the transition state of the gas-phase abstraction Ru(MeCp)2 + O → Ru(cyclo[C(CH2)CHCHCHCH])(MeCp) + OH, triplet path
functional: ωB97X-D3(BJ)
unsigned imaginary frequency ν_i: 1252 cm-1
Σq_Hirshfeld (atoms of reactant 1): 0.12 e
net spin population on the first reactant fragment: 0.53

the transition state of the gas-phase silylation Ni(CH2CHCH2)Cp + Si2Cl6 → Ni(SiCl3)Cp + SiCl3CH2CHCH2, singlet path, step 1 of 2
functional: ωB97X-D3(BJ)
unsigned imaginary frequency ν_i: 109 cm-1
length of the extra nickel-silicon bond connecting the two reaction partners: 2.71 Å
Ni-Si MBO (additional reactant–reactant bond): 0.32
Σq_Hirshfeld (atoms of reactant 1): 0.29 e

oxidative addition (OA) saddle point of the gas-phase reaction RhCl(PF3) + CH3OH → RhH(CH3O)Cl(PF3), on the S = 1 surface
functional: ωB97X-D3(BJ)
unsigned imaginary frequency ν_i: 1191 cm-1
Σq_Hirshfeld (atoms of reactant 1): 0.06 e
net spin population on the first reactant fragment: 1.62

TS(RuOF4 + SiH2Cl2 → RuO(SiHCl2)F3 + HF, gas-phase silylation), singlet-state reaction
functional: ωB97X-D3(BJ)
unsigned imaginary frequency ν_i: 1211 cm-1
length of the extra ruthenium-hydrogen bond connecting the two reaction partners: 1.71 Å
Ru-H MBO (additional reactant–reactant bond): 0.33
Σq_Hirshfeld (atoms of reactant 1): -0.27 e

TS of the ligand exchange NbI5(g) + BCl3(g) → NbClI4(g) + BCl2I(g), singlet pathway, elementary step 2 of 2
functional: ωB97X-D3(BJ)
unsigned imaginary frequency ν_i: 185 cm-1
Σq_Hirshfeld (atoms of reactant 1): 0.16 e

the transition state of the gas-phase ligand exchange Ir(CH2CHCHCH2)Cp + AlCl3 → Ir(CH2CHCHCH2)Cl + AlCpCl2, singlet path, step 1 of 2
functional: ωB97X-D3(BJ)
unsigned imaginary frequency ν_i: 99 cm-1
Σq_Hirshfeld (atoms of reactant 1): 0.33 e

the transition state of the gas-phase ligand exchange MoHCl4 + SiH4 → MoH2Cl3 + SiH3Cl, doublet path
functional: ωB97X-V
unsigned imaginary frequency ν_i: 160 cm-1
length of the extra molybdenum-silicon bond connecting the two reaction partners: 2.98 Å
Mo-Si MBO (additional reactant–reactant bond): 0.29
length of the extra chlorine-silicon bond connecting the two reaction partners: 2.82 Å
Cl-Si MBO (additional reactant–reactant bond): 0.19
Σq_Hirshfeld (atoms of reactant 1): -0.05 e

the transition state of the gas-phase protolysis NbBr5 + CH3CH(CH3)OH → Nb(CH3CH(CH3)O)Br4 + HBr, singlet path
functional: ωB97X-D3(BJ)
unsigned imaginary frequency ν_i: 830 cm-1
Σq_Hirshfeld (atoms of reactant 1): -0.04 e

TS of the ligand exchange SnCl4(g) + BBr3(g) → SnBrCl3(g) + BBr2Cl(g), singlet-state reaction
functional: ωB97X-D3(BJ)
unsigned imaginary frequency ν_i: 22 cm-1
Σq_Hirshfeld (atoms of reactant 1): 0.10 e

transition state of the gas-phase protolysis TaH3Cp2 + CH3CH2OH → TaH2(CH3CH2O)Cp2 + H2, singlet-state reaction
functional: ωB97X-D3(BJ)
unsigned imaginary frequency ν_i: 744 cm-1
length of the extra tantalum-hydrogen bond connecting the two reaction partners: 2.12 Å
Ta-H MBO (additional reactant–reactant bond): 0.20
Σq_Hirshfeld (atoms of reactant 1): 0.20 e

transition state for the gas-phase addition reaction VOCl3 + BCl3 → V(BCl2O)Cl4, singlet pathway, elementary step 1 of 2
functional: ωB97X-D3(BJ)
unsigned imaginary frequency ν_i: 23 cm-1
Σq_Hirshfeld (atoms of reactant 1): 0.08 e

transition state of the gas-phase insertion Ru(CH3)Cp(CO)2 + SiF2 → Ru(SiF2CH3)Cp(CO)2, singlet pathway, elementary step 1 of 2
functional: ωB97X-D3(BJ)
unsigned imaginary frequency ν_i: 194 cm-1
Σq_Hirshfeld (atoms of reactant 1): 0.12 e

transition state of the gas-phase protolysis Cu(dmap)2 + N2H4 → Cu(NH2NH)(dmap) + Hdmap, doublet path; Hdmap: 1-dimethylamino-2-propanol, dmap: 1-dimethylamino-2-propoxide
functional: ωB97X-D3(BJ)
unsigned imaginary frequency ν_i: 967 cm-1
Σq_Hirshfeld (atoms of reactant 1): 0.06 e
net spin population on the first reactant fragment: 0.96

the transition state of the gas-phase oxidative addition Ru(C6H6) + HF → RuH(C6H6)F, triplet path
functional: ωB97X-D3(BJ)
unsigned imaginary frequency ν_i: 1053 cm-1
Σq_Hirshfeld (atoms of reactant 1): 0.24 e
net spin population on the first reactant fragment: 1.83

the transition state of the gas-phase ligand exchange Ti(CH3)2Cp2 + SiH2Cl2 → Ti(CH3)Cp2Cl + SiH2ClCH3, singlet path
functional: ωB97X-D3(BJ)
unsigned imaginary frequency ν_i: 96 cm-1
Σq_Hirshfeld (atoms of reactant 1): 0.55 e

transition state of the gas-phase ligand exchange TaH3Cp2 + SiH3N(CH3)2 → TaH2(N(CH3)2)Cp2 + SiH4, singlet-state reaction
functional: ωB97X-D3(BJ)
unsigned imaginary frequency ν_i: 263 cm-1
length of the extra tantalum-silicon bond connecting the two reaction partners: 3.16 Å
Ta-Si MBO (additional reactant–reactant bond): 0.14
Σq_Hirshfeld (atoms of reactant 1): 0.31 e

transition state of the gas-phase oxidative addition IrCp + CH4 → IrH(CH3)Cp, on the triplet potential energy surface, elementary step 2 of 2
functional: ωB97X-D3(BJ)
unsigned imaginary frequency ν_i: 757 cm-1
Σq_Hirshfeld (atoms of reactant 1): -0.03 e
net spin population on the first reactant fragment: 1.82

activated complex of the insertion SiH(CH3)3(g) + GeH2(g) → CH3Si(CH3)2GeH3(g), singlet-state reaction
functional: ωB97X-D3(BJ)
unsigned imaginary frequency ν_i: 366 cm-1
Σq_Hirshfeld (atoms of reactant 1): 0.11 e

transition state for conversion of Rh(CH2CHCH2)3 and HBr into Rh(CH2CHCH2)2Br and CH3CHCH2 by homogeneous vapor-phase protonolysis, singlet-state reaction
functional: ωB97X-D3(BJ)
unsigned imaginary frequency ν_i: 1117 cm-1
Σq_Hirshfeld (atoms of reactant 1): 0.33 e

transition state for conversion of Zr(CH3O)Cl3 and CH3OH into Zr(CH3O)2Cl2 and HCl by homogeneous vapor-phase protonolysis, singlet-state reaction
functional: ωB97X-D3(BJ)
unsigned imaginary frequency ν_i: 258 cm-1
Σq_Hirshfeld (atoms of reactant 1): 0.00 e

the transition state of the gas-phase abstraction Ga(C2H5)3 + CF3 → Ga(CH3CH)(C2H5)2 + CHF3, doublet path
functional: ωB97X-D3(BJ)
unsigned imaginary frequency ν_i: 1343 cm-1
Σq_Hirshfeld (atoms of reactant 1): 0.03 e
net spin population on the first reactant fragment: 0.46

transition state for conversion of Pt(NH2)3F3 and NH3 into Pt(NH2)4F2 and HF by homogeneous vapor-phase protonolysis, singlet-state reaction
functional: ωB97X-D3(BJ)
unsigned imaginary frequency ν_i: 186 cm-1
Σq_Hirshfeld (atoms of reactant 1): -0.27 e

transition state of the gas-phase silylation Pt(CH3)2(cod) + SiHCl3 → Pt(SiCl3)(CH3)(cod) + CH4, singlet path, step 2 of 2; cod: 1,5-cyclooctadiene
functional: ωB97X-D3(BJ)
unsigned imaginary frequency ν_i: 890 cm-1
length of the extra platinum-hydrogen bond connecting the two reaction partners: 1.60 Å
Pt-H MBO (additional reactant–reactant bond): 0.59
Σq_Hirshfeld (atoms of reactant 1): 0.26 e

the transition state of the gas-phase protolysis TaBr3I2 + HI → TaBr2I3 + HBr, singlet path
functional: ωB97X-D3(BJ)
unsigned imaginary frequency ν_i: 526 cm-1
Σq_Hirshfeld (atoms of reactant 1): -0.04 e